Computed values

As measured, unstrained MnB2 (P6/mmm) has a saturation moment per atom of 0.19 μB (per Mn atom, corrected for Mn3B4 impurity).
Task: estimate the DFT (LDA) result for hexagonal MnB2 [P6/mmm] (-1.6% biaxial strain in the (0001) plane).
Answer: magnetic moment per atom 0.0 μ_B/atom

Task: estimate the DFT-r2SCAN result for tetragonal CsK2MnF6 [I4/mmm].
Answer: magnetic moment per atom 0.4 μ_B/atom

Q: What does DFT (LDA) give for VTi3O8 [C222] (on the lattice of NbTi3O8)?
A: The magnetic moment per atom is 0.1 μ_B/atom.

Task: estimate the DFT-r2SCAN result for hexagonal WMoCo6 [P-6m2] (at 20 GPa).
Answer: magnetic moment per atom 0.3 μ_B/atom

Task: estimate the DFT-r2SCAN result for monoclinic Sr3V2IrO9 [C2/c].
Answer: magnetic moment per atom 0.1 μ_B/atom

Q: What does DFT-PBE give for tetragonal Ce2RuAlO6 [I4/m]?
A: The magnetic moment per atom is 0.1 μ_B/atom.

Q: What does DFT-r2SCAN give for monoclinic CaLaCo3O7 [P21]?
A: The magnetic moment per atom is 0.3 μ_B/atom.

Task: estimate the DFT-PBE result for Mo4GaSe8 [F-43m].
Answer: magnetic moment per atom 0.0 μ_B/atom

Task: estimate the DFT-PBEsol result for SrCaVO4 [I4mm].
Answer: magnetic moment per atom 0.1 μ_B/atom

Q: What does PBE+U give for orthorhombic Bi2Co4O9 [Pbam]?
A: The magnetic moment per atom is 0.0 μ_B/atom.

Task: estimate the DFT-PBE result for monoclinic FePtGe2 [P21] (+2.4% biaxial strain in the (001) plane, other dimensions held).
Answer: magnetic moment per atom 0.0 μ_B/atom

Q: What does PW91 give for orthorhombic MoMn [Cmmm] (-1% uniaxial strain along [100])?
A: The magnetic moment per atom is 0.6 μ_B/atom.

Q: What does DFT-r2SCAN give for tetragonal V2O5 [I4/mmm] (on the lattice of Ta2O5)?
A: The magnetic moment per atom is 0.0 μ_B/atom.

Q: What does optB88-vdW+U give for orthorhombic Mn4Se3Te [Pmm2] (-3.6% uniaxial strain along [100])?
A: The magnetic moment per atom is 0.0 μ_B/atom.

Q: What does DFT-PBE give for FePt2Ni [Pmmm] (+2.4% uniaxial strain along [001], other dimensions held)?
A: The magnetic moment per atom is 1.1 μ_B/atom.

Task: estimate the vdW-DF-C09 result for cubic Laves phase ScCo2.
Answer: magnetic moment per atom 0.1 μ_B/atom